When SF6 on an otherwise clean Al(111) surface (coverage 0.91 per nm², intact) is calculated with r2SCAN+rVV10 (remark: at best metastable, as a reacted form is lower in r2SCAN+rVV10), the work function change on adsorption is -0.05 eV.